crystal & theory & remark & normal stiffness [GPa/nm] \\
\hline
2L-CuSe2Cl & r²SCAN+rVV10 & this method failed a lab check: normal stiffness & 55.4 \\